monoclinic ordered Hf<sub>0.5</sub>Zr<sub>0.5</sub>O<sub>2</sub> (#7), Zr monovacancy, total spin moment of 1 μB in the -1 charge state and 0 μB in the -2 charge state
functional: DD-r2SCAN
remark: the host also self-traps holes; from an extrapolated curve; such barriers missed their lab check, and real ones can be far lower
classical capture barrier from the configuration-coordinate curves (hole capture at charge -2): 0.11 eV

bare (-111)-oriented monoclinic HfO<sub>2</sub> surface, one impact of a neutral 5 eV F atom, incident along the normal, aimed at a point 0.1 Å from the highest Hf atom, on a line that passes 1.69 Å from O at the top and 0.10 Å from Hf 0.9 Å below the top, slab at 0 K
functional: r2SCAN molecular dynamics
remark: not checked against measurements; one trajectory, not a mean
exit angle of the reflected F (from the normal): 4 degrees
scattering angle of the reflected F (from its incident direction): 176 degrees

elementary step (CH3)2NNH2* → N(CH3)2* + NH2* on Rh(111) at an N precoverage of 6.0 nm⁻², A = 1.01 nm²
functional: optB88-vdW//rev-vdW-DF2
remark: not checked against measurements; the layer has a lower arrangement that the search missed
reaction energy (each species adsorbed separately): -0.34 eV

Al3Ni (Pnma), Ni on Al's site, site of multiplicity 8 and symmetry 1
functional: PBEsol + dilute-defect thermodynamics with r2SCAN vibrations
remark: not checked against measurements
log10 of the equilibrium concentration per lattice site at 400 °C (stoichiometric crystal): -7.4
log10 of the equilibrium concentration per lattice site at 400 °C (0.2 at.% excess Al): -13.5
log10 of the equilibrium concentration per lattice site at 400 °C (0.2 at.% excess Ni): -2.7